DFT results

Crystal  Symmetry  Case  Theory  Result
YMg2Pd(010) surface  Cmcm  top layer Y, then 2 Mg  r²SCAN  perpendicular relaxation of the outermost yttrium atoms away from the slab's central plane -0.11 Å
C3H6Br2Cu2N6  P21/m  -  HSE  calculated 1L band gap 4.06 eV